| Crystal | Symmetry | System | Functional | Remark | Volume that one added Ag atom takes up [Å³] |
|---|---|---|---|---|---|
| monoclinic ReTaO6 | P21 | Ag_i | BEEF-vdW | in a cell of 16 atoms | 5.8 |